{"compound": "(010)-oriented Ca₄AuSnN₂ surface", "space_group": "Amm2", "system": "7.0-Å-thick slab", "method": "GGA-PBEsol", "DOS within ~0.2 eV of E_F [states/eV per atom]": 0.438}
{"compound": "Y6C2NTe3", "space_group": "C2/m", "system": "(010) surface, 16.9 Å film", "method": "r²SCAN+SOC", "DOS within ~0.2 eV of E_F [states/eV per atom]": 0.356}
{"compound": "LaYGa₂", "space_group": "P4/mmm", "method": "GGA-PBEsol", "DOS within ~0.2 eV of E_F [states/eV per atom]": 0.534, "average Fermi velocity [10⁵ m/s]": 4.022, "Voigt–Reuss–Hill shear modulus [GPa]": 33.66, "VRH-averaged elastic modulus E [GPa]": 86.16, "second-order elastic constant C11 [GPa]": 87.39, "second-order elastic constant C12 [GPa]": 53.71}
{"compound": "ScZrZn₃", "space_group": "Cmcm", "method": "r²SCAN", "DOS within ~0.2 eV of E_F [states/eV per atom]": 0.740}
{"compound": "Rh₂ZnGe", "space_group": "P4/mmm", "method": "LDA", "DOS within ~0.2 eV of E_F [states/eV per atom]": 0.381, "average Fermi velocity [10⁵ m/s]": 4.471}
{"compound": "(001)-oriented Ti₂Nb surface", "space_group": "I4/mmm", "system": "8.7-Å-thick slab", "method": "HSE", "DOS within ~0.2 eV of E_F [states/eV per atom]": 1.099}
{"compound": "(001)-oriented Au₆Sn₂Bi surface", "space_group": "C2/c", "system": "3.5-Å-thick slab", "method": "HSE", "DOS within ~0.2 eV of E_F [states/eV per atom]": 0.404}
{"compound": "(010)-oriented Rh₄NiZn surface", "space_group": "C2/m", "system": "15.7-Å-thick slab", "method": "vdW-DF3-opt2", "DOS within ~0.2 eV of E_F [states/eV per atom]": 1.644}
{"compound": "FePt₃Ga", "space_group": "C2/c", "method": "HISS", "DOS within ~0.2 eV of E_F [states/eV per atom]": 0.254, "spin polarisation of the electronic states near the Fermi level [%]": -19.83, "largest local spin magnetic moment μ_spin [Bohr magnetons]": 3.735}
{"compound": "Sc5AsSe5", "space_group": "C2/m", "system": "(100) surface, 11.4 Å film", "method": "HSE", "DOS within ~0.2 eV of E_F [states/eV per atom]": 0.420}
{"compound": "V₈Pt", "space_group": "I4/mmm", "method": "GAM", "DOS within ~0.2 eV of E_F [states/eV per atom]": 1.101}
{"compound": "(010)-oriented TaW₂Mo surface", "space_group": "Imm2", "system": "11.2-Å-thick slab", "method": "r²SCAN+SOC", "DOS within ~0.2 eV of E_F [states/eV per atom]": 0.581}
{"compound": "(100)-oriented BaCu₂P₂ surface", "space_group": "P4/nmm", "system": "4.2-Å-thick slab", "method": "EV93", "DOS within ~0.2 eV of E_F [states/eV per atom]": 0.478}
{"compound": "ScZrZn2", "space_group": "Cmcm", "system": "(010) surface, 4.7 Å film", "method": "BEEF-vdW", "DOS within ~0.2 eV of E_F [states/eV per atom]": 1.486}
{"compound": "FeIrCo4", "space_group": "Pmmm", "system": "(110) surface, 6.2 Å film", "method": "r²SCAN", "remark": "not the ground state", "DOS within ~0.2 eV of E_F [states/eV per atom]": 0.848, "spin polarisation of the electronic states near the Fermi level [%]": -63.16, "largest local spin magnetic moment μ_spin [Bohr magnetons]": 3.003}
{"compound": "(001)-oriented TaNb₄Se₂S₂ surface", "space_group": "C2/m", "system": "6.9-Å-thick slab", "method": "HSE", "DOS within ~0.2 eV of E_F [states/eV per atom]": 0.479}
{"compound": "Sc6SiTe5", "space_group": "C2/m", "system": "(010) surface, 6.1 Å film", "method": "r²SCAN", "DOS within ~0.2 eV of E_F [states/eV per atom]": 0.493}
{"compound": "Zr3Se", "system": "(110) film, about 8 Å thick, with Hf for the outermost Zr", "method": "BLYP", "DOS within ~0.2 eV of E_F [states/eV per atom]": 1.193}
{"compound": "CrRh₃", "system": "(100) surface slab, thickness ≈ 8 Å, Ga substituted for the outermost Cr", "method": "GGA-PBEsol", "DOS within ~0.2 eV of E_F [states/eV per atom]": 1.177, "spin polarisation of the electronic states near the Fermi level [%]": 20.95, "largest local spin magnetic moment μ_spin [Bohr magnetons]": 1.143}
{"compound": "(001)-oriented PtSTe surface", "space_group": "P2₁/m", "system": "13.4-Å-thick slab", "method": "GGA-PBEsol", "DOS within ~0.2 eV of E_F [states/eV per atom]": 0.300}
{"compound": "(100)-oriented SrZn₂Al₅ surface", "space_group": "Immm", "system": "10.4-Å-thick slab", "method": "vdW-DF", "DOS within ~0.2 eV of E_F [states/eV per atom]": 0.332}
{"compound": "(100)-oriented IrCu surface", "space_group": "C2/m", "system": "17.1-Å-thick slab", "method": "r²SCAN+SOC", "DOS within ~0.2 eV of E_F [states/eV per atom]": 1.067}
{"compound": "RhCo₃Pt", "system": "(112̄0) surface slab, thickness ≈ 8 Å, Ni substituted for the outermost Rh", "method": "HISS", "DOS within ~0.2 eV of E_F [states/eV per atom]": 0.216, "spin polarisation of the electronic states near the Fermi level [%]": 13.94, "largest local spin magnetic moment μ_spin [Bohr magnetons]": 2.352}
{"compound": "IrRh₃", "system": "(111) surface slab, thickness ≈ 11 Å, Co substituted for the outermost Ir", "method": "HSE", "DOS within ~0.2 eV of E_F [states/eV per atom]": 0.732, "spin polarisation of the electronic states near the Fermi level [%]": -2.87, "largest local spin magnetic moment μ_spin [Bohr magnetons]": 2.487}